First-principles data

[HSE06] Lu2CuO4 [No. 64], keeping the La2CuO4 lattice: calculated electronic band gap = 0.00 eV
[M11] CuAu-ordered CuGaS2, keeping the CuAlS2 lattice: calculated electronic band gap = 6.73 eV [observed: unstrained CuGaS2 (chalcopyrite, I-42d): band gap 2.38 eV (298 K)]
[MACE-MPA-0 (machine-learned potential)] TiMn2Ga [Fm-3m], +1.2% biaxial strain in the (001) plane: E_strain = 2.073 meV atom⁻¹, ⟨σ_∥⟩ (tension positive) = 2.013 GPa
[r2SCAN] Pd3Al [No. 127]: DOS near E_F (about ±0.4 eV) = 0.535 states/eV per atom
[HSE06] HfZrMn4 [F-43m], -0.5% uniaxial strain along [110]: DOS near E_F (about ±0.2 eV) = 0.657 states/eV per atom, spin polarisation in the vicinity of the Fermi level = -40.20 %, maximum local spin moment = 3.809 μB
[r2SCAN] Pt5Pd3 [No. 166]: cell parameter a = 5.539 angstrom, lattice constant c = 13.65 angstrom, crystallographic density D_x = 17.79 g/cm³, average nearest-neighbor distance ⟨d_NN⟩ = 2.770 angstrom
[PET-MAD-S 1.6 (machine-learned potential)] AsTe3 [No. 123]: frequency of the lowest Γ-point optical mode (negative values denote imaginary frequencies) = -51.08 cm⁻¹
[PET-MAD-S 1.6 (machine-learned potential)] ordered In0.2Ga0.8As [No. 44]: ΔE_f = -0.42 eV/atom
[PBEsol] Ti2TaLi [No. 123]: crystallographic density D_x = 6.694 g/cm³, average nearest-neighbor distance ⟨d_NN⟩ = 2.796 angstrom, cell parameter a = 3.134 angstrom, lattice constant c = 7.162 angstrom, mean bond length between the Li site and its 14 nearest neighbours = 3.101 angstrom
[r2SCAN] MgTaRu2 [No. 225]: DOS near E_F (about ±0.2 eV) = 0.718 states/eV per atom, mean magnitude of the group velocity on the Fermi surface = 4.224 10⁵ m/s, shear modulus (VRH average) = 97.23 GPa, Young's modulus (Voigt–Reuss–Hill average) = 253.5 GPa, elastic modulus C11 = 350.6 GPa, elastic modulus C12 = 147.0 GPa
[WC] NaCaAsO4 [No. 82]: m_e* = 0.55 m₀
[PBEsol] RbNaLi2Se2 [No. 99]: V/N = 24.2 Å3/atom
[r2SCAN] Pb3CdSe4 [C2/m]: V/N = 27.8 Å3/atom
[PBEsol] 2H-SiC [No. 186], biaxial ε_∥ = -1.5%, (11-20) plane: E_strain = 8.888 meV atom⁻¹, ⟨σ_∥⟩ (tension positive) = -8.575 GPa
[optPBE-vdW] TaAu3Al2 [No. 123] (remark: without LO-TO splitting): highest phonon wavenumber at q = 0 (without LO–TO splitting) = 242 cm⁻¹
[HSE06] ScAgTe2 [No. 160]: calculated min. direct gap = 1.804 eV
[r2SCAN] PdAuIn2 [P4/mmm], at 10 GPa (remark: without LO-TO splitting): highest phonon wavenumber at q = 0 (without LO–TO splitting) = 174 cm⁻¹
[r2SCANh] chalcopyrite AgInTe2: calculated min. direct gap = 1.081 eV [observed: smallest direct gap 1.12 eV (300 K, absorption)]
[HSE06] SnPb3C2Ge2 [No. 25]: calculated electronic band gap = 0.00 eV
[SevenNet-l3i5 (machine-learned potential)] Fe2Co3Si [P-3m1]: frequency of the lowest Γ-point optical mode (negative values denote imaginary frequencies) = 81.02 cm⁻¹
[r2SCAN-L] MgPd2As [No. 225], keeping the MgPd2Sb lattice: DOS near E_F (about ±0.2 eV) = 0.429 states/eV per atom, mean magnitude of the group velocity on the Fermi surface = 5.178 10⁵ m/s
[r2SCAN] CaO2 [No. 15], biaxial ε_∥ = -3%, (001) plane: longest Ca–neighbour distance in the first coordination sphere = 2.400 angstrom, strain perpendicular to the (001) plane = 2.206 %
[r2SCAN] LaInS2 [No. 166]: calculated electronic band gap = 0.30 eV
[r2SCAN] Cs2SnGeF2Br4 [Pm]: V/N = 31.1 Å3/atom